Simulation summary

At the vdW-DF-cx level, hexagonal ordered Hf0.5Zr0.5N [P-6m2, No. 187] (at the lattice parameters of HfTiN2) shows a calculated band gap of 0.00 eV.